First-principles data

compound; symmetry; functional; V/N [A^3/atom]
Co2Te2O9; Fdd2, orthorhombic; PBE+U; 12